Computed values

## gas-phase reaction NbCl5(PMe3) → NbCl5 + PMe3
a collision-limit estimate on ωB97M(2)//PBE0-D3(BJ) results
remark: not checked against measurements
log10 k∞ (s⁻¹), upper bound, 200 °C: 3.6
log10 k∞ (s⁻¹), upper bound, 300 °C: 6.1
log10 k∞ (s⁻¹), upper bound, 400 °C: 7.8

## gas-phase reaction SiH3(iBu) → SiH3 + iBu
a collision-limit estimate on ωB97M-V//PBE0-D3(BJ) results
remark: not checked against measurements
log10 k∞ (s⁻¹), upper bound, 200 °C: -20.8
log10 k∞ (s⁻¹), upper bound, 300 °C: -13.9
log10 k∞ (s⁻¹), upper bound, 400 °C: -9.0

## gas-phase reaction AlH3(OMe2) → AlH3 + Me2O
a collision-limit estimate on ωB97M(2)//PBE0-D3(BJ) results
remark: not checked against measurements
log10 k∞ (s⁻¹), upper bound, 200 °C: 6.2
log10 k∞ (s⁻¹), upper bound, 300 °C: 8.0
log10 k∞ (s⁻¹), upper bound, 400 °C: 9.3

## gas-phase reaction TiI3 → TiI2 + I
a collision-limit estimate on PBE0-D3(BJ) results
remark: not checked against measurements
log10 k∞ (s⁻¹), upper bound, 200 °C: -14.3
log10 k∞ (s⁻¹), upper bound, 300 °C: -9.0
log10 k∞ (s⁻¹), upper bound, 400 °C: -5.2